Calculated properties

According to transition-state theory on r2SCAN+rVV10, tetrakis(dimethylamido)hafnium adsorbed on a full inhibitor layer of C6H6 (bound by C6H6 → C6H5* + ½ H2; 2.7 per nm²), less one molecule per cell, on clean W(110) (1.48 nm² cell) (remark: not checked against measurements; with estimated vibrations) has an Arrhenius activation energy of molecular desorption at 250 °C of 1.39 eV, a log10(A_des / s⁻¹) for molecular desorption at 250 °C of 23.7, a common logarithm of k_des in s⁻¹ for the molecularly adsorbed species leaving intact at 150 °C of 7.0, a common logarithm of k_des in s⁻¹ for the molecularly adsorbed species leaving intact at 250 °C of 10.2 and a common logarithm of k_des in s⁻¹ for the molecularly adsorbed species leaving intact at 350 °C of 12.4.

At the rev-vdW-DF2 level, cyclo[CH2CHCHCHCHCH] adsorbed on Al-terminated γ-TiAl(110) (remark: this method missed its lab check) shows an E_f (vs. CH4(g), H2(g)) of 6.16 eV.